Simulation summary

* alpha-Al₂O₃, germanium atom occupying an aluminum lattice site paired with a nitrogen atom occupying an oxygen lattice site, minimum-energy configuration at every charge state: HSE06 (remark: the supercell may bias an open shell's anisotropy; not checked against measurements) lowest eigenvalue of the elastic dipole tensor in charge state +1, with the Fermi level at the VBM (positive for lattice expansion) 2.0 eV, elastic dipole P_mid (intermediate eigenvalue, positive for outward expansion of the crystal), charge +1, EF = VBM 5.1 eV, P_max(q = +1, EF = E_VBM), largest eigenvalue of the elastic dipole tensor (positive = expansion) 10.9 eV
* monoclinic ZrO₂ (P2₁/c), interstitial manganese atom, in the lowest-energy configuration along its migration path: HSE06 (remark: a rival form or path lies close; the supercell may bias an open shell's anisotropy; not checked against measurements) lowest eigenvalue of the elastic dipole tensor in charge state +2, with the Fermi level at the VBM (positive for lattice expansion) 3.8 eV, elastic dipole P_mid (intermediate eigenvalue, positive for outward expansion of the crystal), charge +2, EF = VBM 10.5 eV, P_max(q = +2, EF = E_VBM), largest eigenvalue of the elastic dipole tensor (positive = expansion) 14.4 eV
* alpha-quartz SiO2 (P3221), B on Si's site next to Mg on Si's site, in its lowest form at each charge: DD-r²SCAN (remark: not checked against measurements) lowest eigenvalue of the elastic dipole tensor in charge state -1, with the Fermi level at the VBM (positive for lattice expansion) -5.3 eV, elastic dipole P_mid (intermediate eigenvalue, positive for outward expansion of the crystal), charge -1, EF = VBM 7.0 eV, P_max(q = -1, EF = E_VBM), largest eigenvalue of the elastic dipole tensor (positive = expansion) 10.2 eV
* 4H-SiC, sulfur atom occupying a carbon lattice site paired with a titanium atom occupying a silicon lattice site, minimum-energy configuration at every charge state: HSE06 (remark: not checked against measurements) lowest eigenvalue of the elastic dipole tensor in charge state +2, with the Fermi level at the VBM (positive for lattice expansion) 1.8 eV, elastic dipole P_mid (intermediate eigenvalue, positive for outward expansion of the crystal), charge +2, EF = VBM 27.8 eV, P_max(q = +2, EF = E_VBM), largest eigenvalue of the elastic dipole tensor (positive = expansion) 27.8 eV
* tetragonal HfSiO₄ (I4₁/amd), interstitial iron atom, in the lowest-energy configuration along its migration path: r2SCAN (remark: the supercell may bias an open shell's anisotropy; not checked against measurements) lowest eigenvalue of the elastic dipole tensor in charge state +3, with the Fermi level at the VBM (positive for lattice expansion) 13.1 eV, elastic dipole P_mid (intermediate eigenvalue, positive for outward expansion of the crystal), charge +3, EF = VBM 13.6 eV, P_max(q = +3, EF = E_VBM), largest eigenvalue of the elastic dipole tensor (positive = expansion) 23.8 eV
* wurtzite GaN (P63mc), B on Ga's site next to In on Ga's site, in its lowest form at each charge: DD-r²SCAN (remark: not checked against measurements) minimum principal component of the elastic dipole tensor for q = 0 (positive = expansive) -8.5 eV, intermediate principal elastic dipole component, charge 0 (sign convention: positive = expansive) -7.9 eV, largest principal value of the elastic dipole tensor in charge state 0 (positive for lattice expansion) -6.6 eV
* Si-I, gold substitutional paired with an interstitial iron atom, minimum-energy configuration at every charge state: HSE06 (remark: the spin is unsure) minimum principal component of the elastic dipole tensor for q = 0 (positive = expansive) -2.0 eV, intermediate principal elastic dipole component, charge 0 (sign convention: positive = expansive) 7.5 eV, largest principal value of the elastic dipole tensor in charge state 0 (positive for lattice expansion) 10.0 eV
* monoclinic HfO₂ (P2₁/c), aluminum atom occupying a hafnium lattice site paired with a barium atom occupying a hafnium lattice site, minimum-energy configuration at every charge state: HSE06 (remark: not checked against measurements) lowest eigenvalue of the elastic dipole tensor in charge state -3, with the Fermi level at the VBM (positive for lattice expansion) 7.7 eV, elastic dipole P_mid (intermediate eigenvalue, positive for outward expansion of the crystal), charge -3, EF = VBM 15.0 eV, P_max(q = -3, EF = E_VBM), largest eigenvalue of the elastic dipole tensor (positive = expansion) 37.4 eV
* beta-Ga₂O₃, beryllium atom occupying a gallium lattice site paired with a carbon atom occupying an oxygen lattice site, minimum-energy configuration at every charge state: DD-r²SCAN (remark: not checked against measurements) lowest eigenvalue of the elastic dipole tensor in charge state +3, with the Fermi level at the VBM (positive for lattice expansion) -3.4 eV, elastic dipole P_mid (intermediate eigenvalue, positive for outward expansion of the crystal), charge +3, EF = VBM 4.4 eV, P_max(q = +3, EF = E_VBM), largest eigenvalue of the elastic dipole tensor (positive = expansion) 24.2 eV
* bixbyite In2O3 (Ia-3), Hf on In's site next to N on O's site, in its lowest form at each charge: DD-r²SCAN (remark: the pair may not be bound; not checked against measurements) lowest eigenvalue of the elastic dipole tensor in charge state +2, with the Fermi level at the VBM (positive for lattice expansion) -0.3 eV, elastic dipole P_mid (intermediate eigenvalue, positive for outward expansion of the crystal), charge +2, EF = VBM 4.5 eV, P_max(q = +2, EF = E_VBM), largest eigenvalue of the elastic dipole tensor (positive = expansion) 8.8 eV